Formula; System; Method; Remark; Result
substitutional Ni at a site 3.9 Å below the Pd(100) surface; -; rev-vdW-DF2; magnetic, but relaxed without spin; "height of Ni above the clean surface's top atoms -3.90 Å; displacement of Ni from the lattice site 0.02 Å; distance from Ni to the nearest Pd 2.72 Å; Bader charge of Ni 0.27 e; largest displacement of a host atom 0.06 Å"
substitutional Ni at a site 4.6 Å below the W(100) surface; -; rev-vdW-DF2; -; "height of Ni above the clean surface's top atoms -4.70 Å; displacement of Ni from the lattice site 0.06 Å; distance from Ni to the nearest W 2.69 Å; Bader charge of Ni -0.32 e; largest displacement of a host atom 0.08 Å"
Ni in place of one Si atom 0.4 Å below the Si-terminated NbSi2(10-12) surface; Ni relaxes off the site; rev-vdW-DF2; -; "height of Ni above the clean surface's top atoms -1.44 Å; displacement of Ni from the lattice site 1.06 Å; distance from Ni to the nearest Si 2.20 Å; distance from Ni to the nearest Nb 2.50 Å; Bader charge of Ni -0.94 e; largest displacement of a host atom 1.14 Å"
Si-terminated NiSi2(111) slab with Ni substituted at one Si site 4.6 Å below the surface; -; rev-vdW-DF2; -; "height of Ni above the clean surface's top atoms -4.64 Å; displacement of Ni from the lattice site 0.03 Å; distance from Ni to the nearest Ni 2.45 Å; distance from Ni to the nearest Si 2.54 Å; Bader charge of Ni -0.12 e; largest displacement of a host atom 0.17 Å"
substitutional Ni at a site 3.0 Å below the Ru(10-10) surface; -; rev-vdW-DF2; -; "height of Ni above the clean surface's top atoms -3.03 Å; displacement of Ni from the lattice site 0.03 Å; distance from Ni to the nearest Ru 2.64 Å; Bader charge of Ni 0.03 e; largest displacement of a host atom 0.03 Å"
single Ni-for-Rh substitution in the uppermost atomic plane of Rh(100); -; rev-vdW-DF2; run without spin, though it may be magnetic; "height of Ni above the clean surface's top atoms -0.11 Å; displacement of Ni from the lattice site 0.11 Å; distance from Ni to the nearest Rh 2.56 Å; Bader charge of Ni 0.12 e; largest displacement of a host atom 0.02 Å"
Al-terminated Al3Ta(110) slab with Ni substituted at one Al site 5.3 Å below the surface; -; rev-vdW-DF2; -; "height of Ni above the clean surface's top atoms -5.39 Å; displacement of Ni from the lattice site 0.05 Å; distance from Ni to the nearest Al 2.58 Å; distance from Ni to the nearest Ta 2.88 Å; Bader charge of Ni -1.09 e; largest displacement of a host atom 0.17 Å"
Ni in place of one Al atom 2.5 Å below the Al/Sc-terminated Al3Sc(111) surface; -; rev-vdW-DF2; -; "height of Ni above the clean surface's top atoms -2.56 Å; displacement of Ni from the lattice site 0.09 Å; distance from Ni to the nearest Al 2.77 Å; distance from Ni to the nearest Sc 2.85 Å; Bader charge of Ni -1.07 e; largest displacement of a host atom 0.17 Å"
Ni substituting for one Co atom at a depth of 0.9 Å in Co/Si-terminated CoSi(100); -; rev-vdW-DF2; -; "height of Ni above the clean surface's top atoms -0.82 Å; displacement of Ni from the lattice site 0.05 Å; distance from Ni to the nearest Si 2.35 Å; distance from Ni to the nearest Co 2.66 Å; Bader charge of Ni -0.35 e; largest displacement of a host atom 0.07 Å"